Calculated properties

formula & symmetry & method & density [g/cm3] & energy relative to the most stable decomposition products [meV per atom] & cohesive energy of the solid [eV/atom] \\
\hline
PdHgCs$_{2}$Cl$_{6}$ & I4/mmm & r2SCAN+rVV10 & 4.52 & -17 & 2.94 \\